DFT results

Crystal & System & Functional & Remark & Energy of the corresponding bulk at the same strain with respect to unstrained monoclinic (P21/c) bulk [meV per cation] \\
\hline
unsupported 6-cation-layer (001) slab cleaved from ferroelectric o-Hf0.5Zr0.5O2 (Pca21) & polar axis c, Hf and Zr in alternate planes, at -1.5% biaxial strain, bare, faces named by its polarization as cut & r2SCAN on r2SCAN+rVV10 geometries & not checked against measurements & 85.7 \\
unsupported 6-cation-layer (001) slab cleaved from ferroelectric o-HfO2 (Pca21) & polar c axis, +1.5% in-plane biaxial strain, unpassivated, face labels refer to the polarization before relaxation & LDA on r2SCAN+rVV10 geometries & not checked against measurements & 92.3 \\
isolated slab with 8 metal-atom layers built from bulk P42/nmc ZrO2 in the (100) orientation & indices based on a 3.6 × 3.6 × 5.2 Å unit cell, -1.5% in-plane biaxial strain, no adsorbates & one-shot HSE06 on r2SCAN+rVV10 orbitals and geometries & not checked against measurements & 108.2 \\